* Cr₃Ta₂W₆ (space group C2/m): OFR2 near-Fermi-level density of states (DOS, window half-width ≈ 0.4 eV) 0.593 states/eV per atom
* Fe₅S₈V (space group Pm), at 20 gigapascals: optB88-vdW near-Fermi-level density of states (DOS, window half-width ≈ 0.4 eV) 0.605 states/eV per atom
* CGe₅Si₅Ta (space group P3m1): DFT (PBEsol) near-Fermi-level density of states (DOS, window half-width ≈ 0.4 eV) 0.426 states/eV per atom
* Cr₂S₄Zr (space group C2/m), in the ferromagnetic phase: DFT (LDA) near-Fermi-level density of states (DOS, window half-width ≈ 0.4 eV) 0.545 states/eV per atom, spin polarization near EF 21.70 %, max. atomic spin moment ms 2.968 μB
* Al₆Ta₃W₂ (space group Cmmm): MN12-L near-Fermi-level density of states (DOS, window half-width ≈ 0.4 eV) 0.431 states/eV per atom
* As₂Ba₂MnO₂Zn₂ (space group I4/mmm), non-spin-polarized: N12 near-Fermi-level density of states (DOS, window half-width ≈ 0.4 eV) 0.621 states/eV per atom
* GaIr₂Mn₂SiTi₂ (space group C222), UUD spin structure: SOGGA11 near-Fermi-level density of states (DOS, window half-width ≈ 0.4 eV) 0.839 states/eV per atom, spin polarization near EF -33.77 %, max. atomic spin moment ms 0.407 μB, ΔE vs. the calculation with initially parallel spins -0.002 meV per Mn atom
* S₃Se₇Sn₃V₂ (space group P3m1): rev-vdW-DF2 near-Fermi-level density of states (DOS, window half-width ≈ 0.4 eV) 0.491 states/eV per atom, spin polarization near EF 63.97 %, max. atomic spin moment ms 1.363 μB
* MoRh₂Ti₃ (space group P3̄m1): DFT (PBEsol) near-Fermi-level density of states (DOS, window half-width ≈ 0.4 eV) 0.557 states/eV per atom
* Zr6CN4O (space group C2), -1.5% biaxial strain in the (001) plane: DFT (PBEsol) near-Fermi-level density of states (DOS, window half-width ≈ 0.4 eV) 0.303 states/eV per atom, energy relative to the unstrained structure 7.696 meV/atom, ⟨σ∥⟩ (tension positive) -6.883 GPa
* Ge₂Ni₄Si₂Zr₃ (space group Immm), ε_biax = +1% in the (010) plane: DFT (LDA) near-Fermi-level density of states (DOS, window half-width ≈ 0.4 eV) 0.422 states/eV per atom
* Sc7Ni2Te2 (space group Imm2), -1.5% uniaxial strain along [100]: r2SCAN+rVV10 near-Fermi-level density of states (DOS, window half-width ≈ 0.4 eV) 0.816 states/eV per atom, energy relative to the unstrained structure 1.555 meV/atom, uniaxial stress (tension positive) -1.614 GPa
* Sc6Ru3Pt2 (space group Immm): DFT (r2SCAN) near-Fermi-level density of states (DOS, window half-width ≈ 0.4 eV) 0.464 states/eV per atom
* C₂GaW₃ (space group P6₃/mmc), -2.4% biaxial strain in (0001), no Poisson relaxation: TASK near-Fermi-level density of states (DOS, window half-width ≈ 0.4 eV) 0.559 states/eV per atom
* Co₂CuFeGe₈La₄ (space group Cm), ε_biax = -3% in the (001) plane: DFT (PBEsol) near-Fermi-level density of states (DOS, window half-width ≈ 0.4 eV) 0.553 states/eV per atom, energy relative to the unstrained structure 17.86 meV/atom, ⟨σ∥⟩ (tension positive) -5.309 GPa
* AsGa₄NP₂ (space group P3m1), ordering with P3m1 symmetry, 20% of pairs unlike: DFT (PBEsol) near-Fermi-level density of states (DOS, window half-width ≈ 0.4 eV) 0.061 states/eV per atom
* AlGa₄Ir (space group I4/mcm), -3.6% biaxial strain in (001), no Poisson relaxation: N12 near-Fermi-level density of states (DOS, window half-width ≈ 0.4 eV) 0.344 states/eV per atom, energy relative to the unstrained structure 39.12 meV/atom, ⟨σ∥⟩ (tension positive) -11.44 GPa
* Mg3PbH2 (space group Cmcm): DFT (LDA) near-Fermi-level density of states (DOS, window half-width ≈ 0.4 eV) 0.128 states/eV per atom
* Ti3CrN2 (space group Imma): DFT (r2SCAN) near-Fermi-level density of states (DOS, window half-width ≈ 0.4 eV) 0.591 states/eV per atom, spin polarization near EF 21.98 %, max. atomic spin moment ms 2.520 μB
* cubic B₁₂Sc, at 3 gigapascals: BEEF-vdW near-Fermi-level density of states (DOS, window half-width ≈ 0.4 eV) 0.081 states/eV per atom
* Ag₃AuTi₄Zn₈ (space group I4/mmm): DFT (r2SCAN) near-Fermi-level density of states (DOS, window half-width ≈ 0.4 eV) 0.866 states/eV per atom
* Cu2NCl (space group P-6m2): rev-vdW-DF2 near-Fermi-level density of states (DOS, window half-width ≈ 0.4 eV) 0.778 states/eV per atom, spin polarization near EF 2.69 %, max. atomic spin moment ms 0.580 μB
* AgNi₂S₄ (space group P2/m), -2.4% biaxial strain in (001), no Poisson relaxation: DFT (PBEsol) near-Fermi-level density of states (DOS, window half-width ≈ 0.4 eV) 0.401 states/eV per atom, energy relative to the unstrained structure 13.59 meV/atom, ⟨σ∥⟩ (tension positive) -5.539 GPa
* AlCr₃Pt₁₂ (space group P4/mmm): OFR2 near-Fermi-level density of states (DOS, window half-width ≈ 0.4 eV) 0.959 states/eV per atom, spin polarization near EF 48.07 %, max. atomic spin moment ms 2.867 μB
* AuYZn (space group Pnma): DFT (PBEsol) near-Fermi-level density of states (DOS, window half-width ≈ 0.4 eV) 0.627 states/eV per atom, VRH shear modulus G 21.41 GPa, VRH-averaged elastic modulus E 59.89 GPa, highest zone-center phonon frequency of the computed cell 199.4 cm⁻¹, polycrystalline Poisson's ratio ν (Hill average) 0.399, longitudinal acoustic velocity (polycrystalline average) 3.588 km/s
* Ag₂InSbSe₄ (space group Cmme): MS-B86bl near-Fermi-level density of states (DOS, window half-width ≈ 0.4 eV) 0.235 states/eV per atom
* WCr2PtC (space group P4/mmm): AM05 near-Fermi-level density of states (DOS, window half-width ≈ 0.4 eV) 0.966 states/eV per atom, max. atomic spin moment ms 1.078 μB
* AgCu2GaS4 (space group Pmn21), -1% uniaxial strain along [001]: DFT (PBEsol) near-Fermi-level density of states (DOS, window half-width ≈ 0.4 eV) 0.639 states/eV per atom, energy relative to the unstrained structure 0.572 meV/atom, uniaxial stress (tension positive) -0.978 GPa
* Fe2PdPtTe8 (space group C2/m), +1% biaxial strain in the (001) plane: v2-sregTM near-Fermi-level density of states (DOS, window half-width ≈ 0.4 eV) 0.528 states/eV per atom, spin polarization near EF -27.76 %, max. atomic spin moment ms 1.147 μB
* TiRu6Ge6 (space group P6/mmm): r2SCAN+rVV10 near-Fermi-level density of states (DOS, window half-width ≈ 0.4 eV) 0.671 states/eV per atom, spin polarization near EF -21.20 %, max. atomic spin moment ms 0.716 μB
* Si₂W (space group Pnma), +1.6% biaxial strain in (001), no Poisson relaxation: DFT (r2SCAN) near-Fermi-level density of states (DOS, window half-width ≈ 0.4 eV) 0.094 states/eV per atom, energy relative to the unstrained structure 10.91 meV/atom, ⟨σ∥⟩ (tension positive) 7.424 GPa
* AlBi₄InSe₈ (space group P2/m), under uniaxial strain of +2% in the [100] direction: PBEsol+D3(BJ) near-Fermi-level density of states (DOS, window half-width ≈ 0.4 eV) 0.377 states/eV per atom